Calculated properties

r2SCAN+rVV10 run on bare NiAl(110), surface Al atom (bonded to 6 Ni and 3 Al, and to O of the adsorbate; 0.2 Å above the adsorbate-free surface's top heavy atom; one of 2 alike) beside intact adsorbed CO2, coverage 1.08 per nm² (remark: at best metastable, as a reacted form is lower) finished: shortest Al-Ni bond distance = 2.43 Å, longest Al–Ni bond length = 2.69 Å, Al-Al bond length (min) = 2.90 Å, largest bond length d(Al–Al) = 2.99 Å, bond length between surface Al and adsorbate O = 1.87 Å